Calculated properties

rhombohedral TiSc2B4O [R-3m], spin-orbit: if heavy | r²SCAN | phonon-limited resistivity at 300 K along the most conductive direction (r2SCAN, with any spin-orbit correction): 15.73 μΩ cm | resistivity anisotropy ρ_max/ρ_min (r2SCAN, with any spin-orbit correction): 1.69 | ρph(77 K) from Ziman's formula (r2SCAN, with any SOC correction): 0.57 μΩ cm | temperature coefficient of resistivity (TCR) due to electron-phonon scattering at 300 K: 0.524 % per K | τ_Drude (300 K, r2SCAN, SOC-corrected where applicable): 21.1 fs | r2SCAN plasma energy including any spin-orbit correction: 3.56 eV
cubic Al12Mg12YLi4 [I-43m] | r²SCAN | modulus of elasticity in shear: 35 GPa | Young's modulus E: 86 GPa